Simulation summary

TiCr2H4 in I4/mmm by r²SCAN → formation energy -0.20 eV per atom
FORh in Pmmn by r2SCAN+rVV10 → formation energy -1.27 eV per atom
NaSnC3 in P-3m1 by r2SCAN+rVV10 → formation energy -0.07 eV per atom
LuTe3 in Cmcm by rev-vdW-DF2 → formation energy -0.81 eV per atom
Cs2FeO5V in Ima2 by r2SCAN+U → formation energy -2.15 eV per atom
BaCu2Te2 in Pnma by r²SCAN → formation energy -0.86 eV per atom
AgAs3Li4Mn2 in Pmm2 by r²SCAN → formation energy -0.62 eV per atom
Cs2CoH7 in Imm2 by r²SCAN → formation energy -0.22 eV per atom
F2Hf2O4Sr in C2/c by r2SCAN+rVV10 → formation energy -3.92 eV per atom
Cu2O3Zn in F222 by r²SCAN → formation energy -1.01 eV per atom
AgAuLa2 in Fm-3m by PBE → formation energy -0.53 eV per atom
Cs2AgTeCl in P-6m2 by r²SCAN → formation energy -1.36 eV per atom
U2FeP2 in P63/mmc by r²SCAN → formation energy -0.94 eV per atom
Ba2O6ScV in Fm-3m by r2SCAN+rVV10 → formation energy -3.31 eV per atom
AlGa3Sm in I-4m2 by r²SCAN → formation energy -0.46 eV per atom
NaPF6 in R-3 by r2SCAN0 → formation energy -3.07 eV per atom